First-principles data

| compound | case | functional | remark | mean effective coordination number of Dy | mean bond length of Dy [Å] | mean Bader charge of Dy [e] | shortest distance from Dy to Dy [Å] | shortest distance from Dy to O vacancy [Å] | mean change in the bond vectors far from the dopants [Å] |
|---|---|---|---|---|---|---|---|---|---|
| substrate-free ZrO$_2$ film 6 cation layers thick, cut parallel to the (001) plane of the monoclinic P21/c crystal | 2×1 surface cell, unpassivated surfaces, 2 Dy_Zr and 1 V_O per 54 Å² supercell, dopants in the first (outermost) cation layer | r2SCAN+rVV10 | not checked against measurements | 4.65 | 2.213 | 2.08 | 4.14 | 2.38 | 0.05 |